DFT results

crystal, symmetry, theory, mean distance from Ca to its 2 nearest neighbours [Å]
Ca3Mg5C16, Fmmm, HSE06, 2.512